HSE06 gives Na5LiO2Se (space group P4/mmm, tetragonal) a computed smallest direct gap of 2.36 eV and a computed Eg (with SOC) of 2.23 eV.
r2SCAN gives Sr2Au4ZnSi3 (space group P-4m2) a volume per atom of 20 Å³/atom.
r2SCAN+rVV10 predicts that n-decane (C10H22) has an E(VB) − E(VB−1) of 0.00 eV.
r2SCAN predicts that Y6C2SeS3 (space group C2/m, monoclinic) has a G-modulus of 69.0 GPa, a Young's modulus of 168 GPa, a Poisson ratio of 0.22, a ρ_calc of 5.01 g cm⁻³, a bulk modulus of elasticity of 99.4 GPa and an AU of 0.25.
r2SCAN+rVV10 gives C8H30N4O12P4 (space group P-1, triclinic) an E(VB) − E(VB−1) of 0.12 eV.
r2SCAN+rVV10 predicts that AuSe6Br2 (space group P-1) has a computed band gap of 0.3 eV.
r2SCAN+U gives CaMn4O6 (space group P2_1, monoclinic) a bulk modulus divided by modulus of rigidity of 2.12, a longitudinal sound velocity vL of 6.77 km/s, a transverse sound velocity of 3.65 km/s, a mean sound velocity vm of 4.07 km/s, a Debye temperature θD of 542 K and a minimum phonon thermal conductivity of 1.6 W m-1 K-1.
r2SCAN gives HfZr8 (space group I4/mmm, tetragonal) a C_abs/V of a small sphere in water (400–700 nm) of 16 μm²/μm³ and a C_abs/V of a small sphere in water (700–1350 nm) of 4.9 μm²/μm³.
r2SCAN+rVV10 predicts that SrAu2Sb2 (space group P4/nmm, tetragonal) has an imaginary part of the interband dielectric function at 3 eV of 13 and an imaginary part of the interband dielectric function at 5 eV of 6.0.
r2SCAN gives Y4Pt2Zn (space group R-3m) a C_abs/V of a small sphere in water (400–700 nm) of 31 μm²/μm³ and a C_abs/V of a small sphere in water (700–1350 nm) of 6.6 μm²/μm³.
r2SCAN predicts that Mg2AgGaAl (space group P2_1/m, monoclinic) has a ⟨q_Bader⟩(Mg) of 1.53 e, a ⟨q_Bader⟩(Ag) of -1.57 e, a ⟨q_Bader⟩(Ga) of -2.20 e and a ⟨q_Bader⟩(Al) of 0.70 e.
r2SCAN+U predicts that strontium ferrate(IV) (space group P2_1/m, monoclinic) has a shortest Fe–O bond length of 1.76 Å and a shortest Sr–O bond length of 2.49 Å.
r2SCAN gives Ba3Ir4Sn4 (space group I-43m, cubic) an unscreened Drude plasma energy of 2.47 eV, an energy of the lowest plasmon mode of 11.91 eV, a solar absorptance of an opaque sample of 53 %, a luminous transmittance T_lum for a 10 nm thin film of 32 % and an average imaginary part of the interband relative permittivity (800–2500 nm) of 18.
r2SCAN+rVV10 gives 1T-zirconium disulfide an electric field gradient Vzz at Zr of -0.56 ×10²¹ V/m², an electric field gradient asymmetry η at the zirconium nucleus of 0.00, a magnitude of the Zr quadrupole coupling constant of 2.39 MHz, a highest ν_NQR(Zr) of 0.716 MHz, an electric field gradient Vzz at S of -0.088 ×10²¹ V/m² and an electric field gradient asymmetry η at the sulfur nucleus of 0.00.
r2SCAN shifted to the HSE06 gap predicts that Cs2Pt(IO3)6 (space group R-3, rhombohedral) has a refractive index perpendicular to the c axis at 589 nm of 2.07 and a c-axis refractive index at 589 nm of 2.13.
r2SCAN gives Ca2Pd3AgSn4 (space group P-4m2, tetragonal) an imaginary part of the interband dielectric function at 0.5 eV of 73, an imaginary part of the interband dielectric function at 0.75 eV of 33, an imaginary part of the interband dielectric function at 1 eV of 24, an imaginary part of the interband dielectric function at 1.25 eV of 22, an imaginary part of the interband dielectric function at 1.5 eV of 20 and an imaginary part of the interband dielectric function at 2 eV of 7.9.